DFT results

We ran PBEsol ΔSCF on r²SCAN+rVV10 geometries on an N atom (in C8H21N2Si; bonded to 2 C and Si, and to W of the surface) of reacted SiH2(NEt2)2 (split into C8H21N2Si (on W) and H (on W)) on clean W(110) (coverage 0.67 per nm²) (remark: not checked against measurements; other products may be lower) and found that its core-level N 1s binding-energy shift (relative to N bonded to 2 C and Si in gaseous SiH2(NEt2)2, after adding the adsorbate-free surface's work function) is 0.38 eV.
When Zr in place of one Si atom in the top plane of the Si-terminated MnP-type RhSi(011) surface (axes b < a < c) is calculated with RPBE on rescaled rev-vdW-DF2 geometries (remark: the same calculation in rev-vdW-DF2 missed its lab check on pure metals; reference state: a whole plane shifted sideways, so it may depend on the slab's size), the E_segr from a like site at 4.2 Å depth to this site (negative if exothermic) is -0.92 eV.
We ran r²SCAN on an O atom (bonded to 2 In and 2 Zn; 2.79 Å from the defect) at an O vacancy holding one H (charge +1; as H on metal; the missing O was bonded to 3 In and 1 Zn; nearest metals In at 1.9 Å, In at 2.3 Å, In at 2.3 Å, Zn at 2.7 Å and In at 3.3 Å) in indium zinc oxide (amorphous, 2 In per 1 Zn) (remark: not checked against measurements; a learned potential made the glass; without the cell's charged background, about 0.2 eV higher per unit of positive charge; with the core hole its sign may differ) and found that its initial-state O 1s binding energy relative to the average for oxygen in the defect-free film is 0.33 eV and its initial-state O 1s core-level binding energy shift relative to the same atom in the defect-free structure is 0.20 eV.
We ran RPBE//rev-vdW-DF2 on the reaction NiCp(NO)(g) + SiCl4(g) + 5 H2(g) → NiSi(s) + CpH(g) + 4 HCl(g) + NH3(g) + H2O(g) (remark: this method missed its lab check, putting depositions too far uphill) and found that its reaction energy without zero-point or thermal corrections is -1.28 eV, its ΔG at 200 °C with each gas at 1 bar is -1.19 eV, its ΔG at 300 °C with each gas at 1 bar is -1.28 eV and its ΔG at 400 °C with each gas at 1 bar is -1.36 eV.
When a Cl atom (bonded to Al; accepting 2 H bonds from O) of intact adsorbed AlMe2Cl on a-Si2N2O terminated by NH2 (1.7 nm⁻²), OH (3.4 nm⁻²) and NH (3.4 nm⁻²) (coverage 0.85 per nm²) is calculated with PBEsol ΔSCF on r²SCAN+rVV10 geometries (remark: its lab check passed, but had no case like this; one small patch, and a learned potential made the glass; the surface is metastable, as it has a lower form), the Cl 2p3/2 core-level binding energy (CLBE, from the surface's pre-adsorption vacuum level, aligned to one measured peak) is 203.96 eV.
We ran HSE06 on an O vacancy with one H 4.0 Å away (charge 0; as H on metal; the missing O was bonded to 2 In and 2 Zn; the metals nearest to the vacant site are Ga at 1.8 Å, In at 2.0 Å, Zn at 2.1 Å, Zn at 2.8 Å and Zn at 3.3 Å) in amorphous In-Ga-Zn oxide (In:Ga:Zn = 1:1:2) (remark: not checked against measurements; a learned potential made the glass; a separate and much higher structure than the next lower charge's) and found that its E_q − ½(E_(q−1) + E_(q+1)) (> 0: charge state q never stable) is 2.00 eV.
We ran ωB97X-D3(BJ) on the transition state of the gas-phase ligand exchange Ni(CH2CHCH2)Cp + SiH2I2 → NiCpI + SiH2ICH2CHCH2 (singlet path, step 2 of 2) and found that its Ni–C distance (bond broken in the reaction) is 2.04 Å, its bond order (Mayer) of the Ni–C bond broken on going from reactants to products is 0.59, its Si–I distance (bond broken in the reaction) is 3.25 Å, its bond order (Mayer) of the Si–I bond broken on going from reactants to products is 0.09, its r_Ni–I (bond formed during the reaction) is 2.45 Å and its nickel-iodine bond order from Mayer analysis for the bond that the reaction forms is 0.97.
When a C atom (in C5H15N2Sn; bonded to 3 H and Sn) of the adsorbed product of the step O-H* + SnMe(NMe2)3 → O-SnMe(NMe2)2* + HNMe2 on hydroxylated wurtzite ZnO(0001), with 5.6 bridging OH per nm² (coverage 0.92 per nm²) is calculated with PBEsol ΔSCF on r²SCAN+rVV10 geometries (remark: not checked against measurements; the slab has an unscreened polarization field; the product may have lower forms), the core-level C 1s binding-energy shift (relative to C bonded to 3 H and Sn in gaseous SnMe(NMe2)3) is -3.02 eV.